Calculated properties

CaIn2P2 (10-10) grown on AuBr (001) | r2SCAN+rVV10 | work of separation 0.21 J/m² | shortest distance across 2.89 Å | interface dipole -0.42 eV